According to r2SCAN meta-GGA, HfTi2NbN4 (space group P2/m) has an average volume per atom of 10.3 Å^3/atom. According to r2SCAN+rVV10, Cs4OI2 (space group I4/mmm) has an average volume per atom of 45.4 Å^3/atom.